First-principles data

| Formula | Space group | Case | Method | Substitution energy E_sub [eV] |
|---|---|---|---|---|
| SnGeSi | P3m1 | Bi substituting for Ge (next to 1 Ge and 3 Sn), 1 in 8 | PBE | 0.97 |